DFT results

PBEsol gives the (110) surface of BaTiV2O8 in C2/m (14.1 Å film) a surface energy of 1.44 J/m².

HISS gives ZrNi5B2 in Immm a density of states within about 0.2 eV of the Fermi level of 0.253 states/eV per atom.

PET-OMAD-S (machine-learned potential) gives Sc5AsSe4 in Immm a shear modulus (Hill average) of 45.79 GPa, a Young's modulus (Hill average) of 117.7 GPa, a Poisson's ratio (Hill average) of 0.285, a longitudinal speed of sound in a polycrystal of 5.410 km/s, a transverse speed of sound in a polycrystal of 2.968 km/s and an elastic Debye temperature of 365.0 K.

HISS+SOC gives the (001) AgCuO2 surface in P2_1/c (t_film = 12.0 Å) (remark: doubtful: it includes the strain energy of another functional's geometry) a surface energy of 1.66 J/m².